Formula & Space group & Functional & Result \\
\hline
NaCu$_3$Te$_2$ & C2/m, monoclinic & r²SCAN, of the electrons alone & refractive index 3.047 \\
Zr$_4$Ni$_4$Pb$_3$Bi & P-43m, cubic & anisotropic Eliashberg theory in r²SCAN & superconducting temperature by anisotropic Eliashberg theory in r2SCAN 0.0 K \\